First-principles data

compound; space group; system; functional; remark; surface energy per unit area [J/m2]
CdGaSbSe(112̄0) slab; R3m, no. 160; 15.1 Å film; HISS+SOC; doubtful: it includes the strain energy of another functional's geometry; 0.46
Hf₂CN(110) slab; P4/nmm, no. 129; 9.1 Å film; AM05; doubtful: it includes the strain energy of another functional's geometry; 1.80
SrScAgSeTe₂(010) slab; Cmcm, no. 63; 14.1 Å film; r2SCAN; -; 0.63
CoPSe; Pca21; (010) surface, 11.1 Å film; LDA; doubtful: it includes the strain energy of another functional's geometry; 1.14
Mg₂RhAu(110) slab; P4/mmm, no. 123; 11.4 Å film; PBEsol; -; 1.32
zirconium disulfide(001) slab; Fd3̄m, no. 227; 10.3 Å film; HSE06; -; 0.51
MgNi₆Ga₈(101̄1) slab; R3̄, no. 148; 11.2 Å film; r2SCAN; -; 1.74
KAgC₂(110) slab; P4/mmm, no. 123; 14.9 Å film; PET-OMat-S (machine-learned potential); -; 0.11